Simulation summary

imidazole adsorbed on bare W(110), coverage 0.88 per nm², intact by vdW-DF2 (remark: the same calculation in r2SCAN+rVV10 missed its lab check) -> E_slab+ads − E_slab − E_ads,free -1.13 eV
fluorine–bromine neutral-atom pair in isolation, lowest electronic state found, relative to the separated-atom limit by scalar-relativistic PBE0 (remark: not checked against measurements) -> interatomic potential energy U(r) at r = 1 Å 40.60 eV, interatomic potential energy U(r) at r = 1.1 Å 21.73 eV, interatomic potential energy U(r) at r = 1.2 Å 10.75 eV, interatomic potential energy U(r) at r = 1.3 Å 4.388 eV, interatomic potential energy U(r) at r = 1.4 Å 0.756 eV, interatomic potential energy U(r) at r = 1.5 Å -1.236 eV
YAu2Si2 [I4/mmm], (111) top surface, current along [1-10], single crystal with fully diffuse surfaces by r2SCAN + a Boltzmann size-effect model (remark: not checked against measurements; its bulk resistivity comes from a calculation that missed its lab check) -> line resistivity at 295 K (5 nm CD, aspect ratio 1) 50.5 μΩ cm, line resistivity at 295 K (10 nm CD, aspect ratio 1) 34.4 μΩ cm, line resistivity at 295 K (20 nm CD, aspect ratio 1) 26.2 μΩ cm
bond-breaking step CH3CH2OH* → CH3CH2O* + H* on fluorine-precovered molybdenum (110), 10.7 F nm⁻², simulation cell of 1.12 nm² in the surface plane by harmonic transition-state theory on r2SCAN+rVV10//rev-vdW-DF2 (remark: the same calculation in rev-vdW-DF2 missed its lab check on clean surfaces' barriers; the layer has a lower arrangement that the search missed; the barrier may be too high, as the path starts above the reactants' lowest state) -> log10 of the rate constant of the forward reaction in s⁻¹ at 200 °C 7.1, log10 of the rate constant of the forward reaction in s⁻¹ at 300 °C 8.2, log10 of the rate constant of the forward reaction in s⁻¹ at 400 °C 9.0, log₁₀(k_−1/s⁻¹), reverse step, per site with θ = 1 for each reacting adsorbate, T = 300 °C -3.3
WBe12 [I4/mmm] by DFT (r2SCAN) -> lattice constant a 7.195 angstrom, unit cell dimension c 4.195 angstrom [measured: a = 7.22, c = 4.224 Å (ThMn12 type, X-ray diffraction)]
a free-standing (201) film of 3 cation layers cut from antipolar orthorhombic (Pbca) Hf0.5Zr0.5O2, indexed on a 10.0 × 5.2 × 5.1 Å cell, Hf and Zr in alternate planes, bare by r2SCAN+rVV10 (remark: not checked against measurements; the film left that phase as it relaxed, and what it became depends on the search) -> average bond length in cation layer 1 from the surface with the higher vacuum level 2.070 angstrom, average bond length in cation layer 2 from the surface with the higher vacuum level 2.136 angstrom, average bond length in cation layer 3 from the surface with the higher vacuum level 2.069 angstrom
clean α-Al2O3(0001) surface, Si atom (bonded to N and 3 C; one of 2 alike) of intact adsorbed SiMe3(NHSiMe3), surface coverage 0.73 nm⁻² by r2SCAN ΔSCF on r2SCAN+rVV10 geometries (remark: its lab check passed, but had no case like this) -> Si 2p3/2 core-electron binding energy (CEBE) from the adsorbate-free substrate's vacuum level on a scale anchored to one measured line 106.28 eV
wurtzite Al0.75Sc0.25N with Ga on 8.33% of the cation sites, (0001) film at 0% biaxial strain, one quasi-random Al32Sc12Ga4N48 cell by DFT-PBEsol (remark: not checked against measurements) -> longitudinal wave velocity along the c axis at constant electric displacement 8.76 km s⁻¹
a-In-Ga-O (cation ratio In:Ga = 1:5), Ga atom (neighbours O at 1.84, 1.86, 1.86 and 1.90 Å; nearest metal Ga at 3.04 Å; 5.3 Å from the defect) at an O vacancy holding one H (charge 0; as H on metal; the missing O was bonded to 3 Ga; nearest metals Ga at 1.8 Å, Ga at 1.8 Å, Ga at 2.4 Å, Ga at 3.4 Å and Ga at 3.5 Å) by HSE06 on r2SCAN geometries (remark: not checked against measurements; a learned potential made the glass; this method's Ga and In couplings were 30 to 70% too small in two measured radicals; the isotropic part lacks core polarization; this form is never the stable one in HSE06) -> isotropic average Tr(A)/3 of the ⁶⁹Ga hyperfine tensor 90.0 MHz, smallest-magnitude principal component of the ⁶⁹Ga HFC tensor 86.0 MHz, intermediate-magnitude principal component of the gallium-69 hyperfine interaction 87.0 MHz, principal ⁶⁹Ga hyperfine coupling constant of largest magnitude 98.0 MHz
N2 adsorbed on 4H-SiC(0001), with one OH on each top Si atom, coverage 1.02 per nm², intact by r2SCAN+rVV10 (remark: an idealized termination) -> minimum nonbonded N(ads)···H(surf) distance 2.63 angstrom, maximum adsorption-induced N–N bond length change 0.000 angstrom
a shorted capacitor of wurtzite Al0.67Sc0.33N (0001) between Pt(111) electrodes, 8 cation planes thick, ordered alloy with zigzag chains of the rarer cation, fcc Pt strained to fit the film, abrupt single-domain model, with 2/3 N added for each outermost cation at its top interface, polarized toward the top interface, at the interface that the polarization points away from by r2SCAN+rVV10 (remark: not checked against measurements) -> distance between the film's outermost cation plane and the first electrode plane 2.57 angstrom, buckling of the first electrode layer 0.38 angstrom, areal Bader charge density of the nearer half of the electrode 0.55 e/nm², mean Bader charge q_Bader of the film's outermost N -1.82 e, largest outward offset of the film's N from its terminal cation layer 0.51 angstrom
Al(CH3CH(CH2)CH3)2(ads) on CoAl(110) terminated by a mixed Al/Co layer by rev-vdW-DF2 -> net adsorbate charge (Bader partitioning of the electron density) 0.48 e, Δφ on adsorption at 0.91 nm² per adsorbate -0.62 eV, highest unscaled harmonic adsorbate frequency ω_max 2992 cm⁻¹
adsorbate-free Ir (111) facet, surface Ir atom (bonded to 9 Ir, and to C of the adsorbate; 0.1 Å above the adsorbate-free surface's top heavy atom; one of 2 alike) beside reacted RuCp2 (split into C10H8Ru (on Ir) and 2 × H (on Ir)), surface coverage 0.98 nm⁻² by RPBE ΔSCF on r2SCAN+rVV10 geometries (remark: its lab check passed, but had no case like this; other products may be lower) -> Ir 4f7/2 binding energy (referenced to the Fermi level, calibrated to one measured line) 60.72 eV, Ir 4f7/2 core-level shift with respect to the substrate line -0.09 eV
iron–cobalt neutral-atom pair in isolation, different orbitals for different spins, lowest state found by scalar-relativistic MP2 (remark: less sure, as one determinant describes the pair poorly; unlike r2SCAN's) -> twice the total spin projection (2S_z) at 1.5 Å 3, twice the total spin projection (2S_z) at 1.6 Å 7
lithium- and hafnium-codoped wurtzite GaN, with 12.5% and 25% of cation sites occupied, respectively, 0 GPa, Ga30Hf12Li6N48 quasirandom supercell, single configuration by DFT-PBEsol (remark: not checked against measurements) -> kt^2 24.8 %
solution-phase reaction SiF(OH)2(CH3) + H2O → CH4 + SiF(OH)3 (solvent: water), 1 mol dm⁻³ in pure water, undissociated forms, no explicit solvent by ωB97M-V/SMD//B3LYP-D4 (remark: checked against only a few measurements) -> Gibbs free energy of reaction at 25 °C -93.9 kJ mol⁻¹, ΔE_rxn (electronic) -82.8 kJ mol⁻¹